{"compound": "InGa2S4", "space_group": "Pm, monoclinic", "method": "PET-OMat-S (machine-learned potential)", "remark": "doubtful: it includes the strain energy of another functional's geometry", "E_mix (ref. In3S4 and Ga3S4, both R-3m) [meV/atom]": 9.497}